First-principles data

r²SCAN+rVV10 run on acetylacetone (enol) adsorbed on Ge(100)-(2×1), with one Cl on each dimer atom, molecular adsorption, coverage 0.78 nm⁻² finished: closest nonbonded contact between adsorbate C and surface Cl = 3.16 Å